Simulation summary

fluorite CaF<sub>2</sub> was studied in PW91, where its mean electron mass equals 0.55 electron masses.